Computed values

Crystal, Symmetry, Functional, Remark, Result
Ca4AgAl3, "Pmm2, No. 25", r2SCAN, -, field gradient Vzz (Ag) 10.3 ×10²¹ V/m²; field gradient's asymmetry (Ag) 0.64
Cs2Tl2HgSe4, "P-1, No. 2", r2SCAN+rVV10, -, formation energy -0.73 eV per atom
Sc3SeS2, "Immm, No. 71", r2SCAN, -, states at the Fermi level per eV per atom of its element (Sc 3d) 0.91; states at the Fermi level per eV per atom of its element (Se 4p) 0.070; states at the Fermi level per eV per atom of its element (S 3p) 0.059
HfZrTiPd4As4, "Pm, No. 6", r2SCAN, -, shear modulus 56.2 GPa; Young's modulus 148 GPa; Poisson ratio 0.32; density 8.97 g/cm³; hydrostatic bulk modulus 135 GPa; universal anisotropy index 0.22
Y3Cu11, "Immm, No. 71", r2SCAN, -, unscreened plasma energy of free electrons 4.19 eV; least unscreened plasma energy over polarisations 3.52 eV; lowest plasmon 12.43 eV; plasmonic quality −ε1/ε2 at 633 nm 0.57; sunlight absorbed by an opaque piece 32 %; daylight through a 10 nm film 31 %
Hf4ZnC2Bi, "P-6m2, No. 187", r2SCAN, -, mean Bader charge (Hf) 1.64 e; mean Bader charge (Zn) -1.07 e; mean Bader charge (C) -2.29 e; mean Bader charge (Bi) -0.89 e
SrGdCuTeS2, "Cmcm, No. 63", r2SCAN+rVV10 shifted to the HSE06 gap, -, calculated onset above band gap 0.94 eV; onset of direct absorption at 10 per μm 3.09 eV; direct absorption at 589 nm 0.51 per μm; efficiency of an ideal solar cell 0.5 μm thick by direct absorption 12.8 %
Ga3Al, Cmmm, r2SCAN, -, "electrons per atom (filled shells, Ga 4s) 1.2; band centre from the Fermi level (filled shells, Ga 4s) -5.37 eV; electrons per atom (filled shells, Ga 4p) 1.9; band centre from the Fermi level (filled shells, Ga 4p) -4.59 eV; electrons per atom (filled shells, Al 3p) 1.8; band centre from the Fermi level (filled shells, Al 3p) -4.89 eV"
Ra2NiTe3O12, R-3m, r2SCAN+U, -, field gradient Vzz (Te) -28.8 ×10²¹ V/m²; field gradient's asymmetry (Te) 0.06
C10H10BaO8S2, "C2/c, No. 15", r2SCAN+rVV10, -, energy above hull 160 meV/atom; cohesive energy 5.01 eV/atom; density 2.38 g/cm³
Y2IrAl, "P21/m, No. 11", r2SCAN, "metallic, and in good metals electrons carry most of the heat", bulk over shear modulus 2.77; longitudinal sound speed 4.06 km/s; transverse sound speed 2.00 km/s; mean sound speed 2.25 km/s; Debye temperature 234 K; minimum lattice thermal conductivity 0.55 W/(m K)
LiVPt6, "P4/mmm, No. 123", r2SCAN, -, states at Fermi level with spin-orbit coupling 0.83 per eV per atom; cohesive energy with spin-orbit coupling 5.13 eV/atom